r2SCAN meta-GGA run on Mn3Ti gate on a-ZrO2 (remark: a learned potential made the glass; this method failed a lab check: effective work function on HfO₂) finished: EWF = 3.97 eV
r2SCAN+rVV10 run on Au(100)/1L SnSe junction finished: unrelaxed W_sep = 1.03 J/m^2, interlayer distance = 2.57 angstrom, contact work function = 5.15 eV, vacuum level change (sheet-covered minus bare surface) = -0.827 eV
r2SCAN with HSE06 band edges run on Sr gate on a-Al2O3 (remark: a learned potential made the glass; doubtful) finished: p-type SBH = 5.03 eV
r2SCAN+rVV10 run on Fm-3m Al(111) on top of P2/c YTaO4(001) (remark: this method failed a lab check: work of separation) finished: work per unit area to separate the interface into two free surfaces = 1.02 J/m^2
r2SCAN+rVV10 run on Fm-3m GeTe(110) on top of I-42d CuInSe2(110) finished: work per unit area to separate the interface into two free surfaces = 0.654 J/m^2, shortest interatomic distance across the interface = 2.75 angstrom, interface dipole = -0.255 eV
r2SCAN+rVV10 run on P63/mmc Zn(0001) on R-3m KLaTe2(10-14), fit 2 (remark: this method failed a lab check: work of separation) finished: work per unit area to separate the interface into two free surfaces = 0.578 J/m^2
r2SCAN+rVV10 with HSE06 band edges run on I4/mmm KrF2(112) on I-42d CuGaSe2(101) finished: valence-band offset (KrF2 minus CuGaSe2) = -2.23 eV, conduction-band offset (KrF2 minus CuGaSe2) = 1.05 eV
r2SCAN+rVV10 with HSE06 band edges run on I4/mmm Ca4Sb2O(001) on F-43m GaN(110) finished: valence-band offset (Ca4Sb2O minus GaN) = 1.91 eV, conduction-band offset (Ca4Sb2O minus GaN) = 0.268 eV
r2SCAN+rVV10 with HSE06 band edges run on PbO/InSe heterobilayer (remark: this method failed a lab check: barrier for holes) finished: valence-band offset (InSe minus PbO) = -0.948 eV
r2SCAN+rVV10 run on HfN(100)/1L MoSSe (S side down) junction finished: unrelaxed W_sep = 1.61 J/m^2, interlayer distance = 2.76 angstrom, contact work function = 2.25 eV, vacuum level change (sheet-covered minus bare surface) = 1.86 eV
r2SCAN+rVV10 run on Aea2 Si2CN4(100) on top of Pm-3m Ca3BiN(100), coincidence cell 2 finished: work per unit area to separate the interface into two free surfaces = 1.74 J/m^2, shortest interatomic distance across the interface = 1.69 angstrom, interface dipole = 1.75 eV
r2SCAN meta-GGA run on Ca3 Hg2(2 1 1) (space group P4/mbm, No. 127) finished: surface energy σ = 0.65 J/m^2
r2SCAN+rVV10 run on R-3 CaSnF6(01-12) on top of Pca21 ZrO2(210) finished: work per unit area to separate the interface into two free surfaces = 0.999 J/m^2, shortest interatomic distance across the interface = 2.14 angstrom, interface dipole = 0.0540 eV
r2SCAN+rVV10 with HSE06 band edges run on Imma BaAg2(011)/P63/mmc Al5C3N(0001) Schottky contact (remark: this method failed a lab check: a barrier's change between two metals on one substrate) finished: n-type SBH = 0.218 eV, p-type SBH = 2.08 eV
r2SCAN+rVV10 run on Fm-3m MgS(100) on I-42d SiO2(001), fit 2 finished: shortest interatomic distance across the interface = 1.87 angstrom
r2SCAN+rVV10 run on R-3m BaGeF6(10-10) on top of P21/c TaON(100) finished: work per unit area to separate the interface into two free surfaces = 0.724 J/m^2, shortest interatomic distance across the interface = 2.23 angstrom, interface dipole = -0.810 eV
r2SCAN+rVV10 run on R-3c Ga2O3(0001) on R-3c CaCO3(0001) finished: work per unit area to separate the interface into two free surfaces = 1.32 J/m^2, shortest interatomic distance across the interface = 1.97 angstrom, interface dipole = 1.10 eV
r2SCAN+rVV10 with HSE06 band edges run on film of R-3m Sr3P2O8(01-12) on F-43m InP(110) finished: valence-band offset (Sr3P2O8 minus InP) = -2.68 eV, conduction-band offset (Sr3P2O8 minus InP) = 3.47 eV
HSE06 with spin–orbit coupling run on Al0.0625Ga0.9375As0.3125P0.6875/Al0.375Ga0.625As0.75P0.25 heterojunction, pseudomorphic on Al0.375Ga0.625As0.75P0.25(110) finished: conduction-band offset (Al0.375Ga0.625As0.75P0.25 minus Al0.0625Ga0.9375As0.3125P0.6875) = 0.0561 eV, valence-band offset (Al0.0625Ga0.9375As0.3125P0.6875 minus Al0.375Ga0.625As0.75P0.25) = 0.0256 eV, theoretical bandgap of Al0.0625Ga0.9375As0.3125P0.6875 = 1.88 eV, theoretical bandgap of Al0.375Ga0.625As0.75P0.25 = 1.97 eV
r2SCAN+rVV10 run on Fm-3m Ir(100) on top of Cmc21 SrBi2Ta2O9(100) (remark: this method failed a lab check: work of separation) finished: work per unit area to separate the interface into two free surfaces = 2.55 J/m^2
DD-RSH-CAM, as a correction to r2SCAN run on NZP-type KHf2(PO4)3(01-12), against: SiC finished: DD-RSH-CAM ionization potential = 10.46 eV, depth of the DD-RSH-CAM conduction band minimum below the vacuum level = 0.65 eV
r2SCAN+rVV10 with HSE06 band edges run on P42/mnm MgSb2O6(001) on I4/mmm Ba2SnO4(001), fit 2 finished: valence-band offset (MgSb2O6 minus Ba2SnO4) = -0.0285 eV, conduction-band offset (MgSb2O6 minus Ba2SnO4) = -1.18 eV
r2SCAN+rVV10 run on Fd-3m MgCu2(100) on Cmcm VB(010) finished: work per unit area to separate the interface into two free surfaces = 4.09 J/m^2, shortest interatomic distance across the interface = 2.13 angstrom, contact potential difference Φ(MgCu2) − Φ(VB) = 0.368 eV
r2SCAN+rVV10 with HSE06 band edges run on film of Pmn21 Te2SO7(010) on P63/mmc SrAgP(10-14), coincidence cell 2 finished: valence-band offset (Te2SO7 minus SrAgP) = -2.88 eV, conduction-band offset (Te2SO7 minus SrAgP) = 1.00 eV